First-principles data

- C in Fd-3m, Ge on C's site next to interstitial C, charge +1, spin 1/2, about C1 symmetry, nucleus: C with 4 C at 1.52 to 1.56 Å, 2.28 Å from the atom with the most spin: HSE06 hybrid DFT carbon-13 contact hyperfine coupling 25.6 MHz, axial component b of the carbon-13 hyperfine tensor (A∥ = a + 2b) 2.93 MHz, net unpaired spin inside the atomic Voronoi polyhedron 0.022 electrons, s contribution to the site's PAW-sphere spin magnetisation 0.004 electrons, integrated p spin density inside the atomic PAW sphere 0.012 electrons
- 4H-SiC in P63mc, carbon-site chlorine adjacent to silicon-site phosphorus, 4H polytype, charge -1, spin 1/2, on the hexagonal site of C and the quasi-cubic site of Si, about C1 symmetry, nucleus: C with 4 Si at 1.83 to 1.89 Å, 1.83 Å from the atom with the most spin: PBEsol on HSE06 geometries carbon-13 contact hyperfine coupling 24.1 MHz, axial component b of the carbon-13 hyperfine tensor (A∥ = a + 2b) 2.26 MHz, net unpaired spin inside the atomic Voronoi polyhedron 0.031 electrons